Computed values

With PBEsol ΔSCF on r²SCAN+rVV10 geometries, we obtain for a surface Hf atom (bonded to 6 O, and to F of the adsorbate; 2.4 Å below the adsorbate-free surface's top heavy atom) beside reacted HF (split into F (on Hf) and H (on O)) on hydroxylated monoclinic HfO2(-111), with 2.3 terminal OH, 2.3 bridging OH and 2.3 H2O per nm² (coverage 0.76 per nm²) (remark: its lab check passed, but had no case like this; its calibration, in a metal, may not carry over; other products may be lower; less sure for a transition metal in a compound) a Hf 4f7/2 binding energy (referenced to the vacuum level of the adsorbate-free surface, calibrated to one measured line) of 20.70 eV.